First-principles data

r2SCAN run on amorphous InGaZnO4 generated with a cooling rate of 270 K/ps, O atom (bonded to 2 Ga and 2 Zn; 3.95 Å from the defect) at interstitial H (charge -1; as a hydroxyl; nearest metals Ga at 2.2 Å, Ga at 2.3 Å, Ga at 2.6 Å, Zn at 2.7 Å and Ga at 2.8 Å) (remark: not checked against measurements; a learned potential made the glass; metals trap two of the electrons, and in HSE06 such forms are almost never as stable as charge +1; includes a lasting rearrangement of the glass; without the cell's charged background, about 0.2 eV higher per unit of positive charge; with the core hole its sign may differ) finished: initial-state O 1s core-level shift (CLS) from the mean O binding energy in the defect-free film = 0.47 eV, initial-state ΔBE(O 1s) vs. the same atom without the defect = 0.56 eV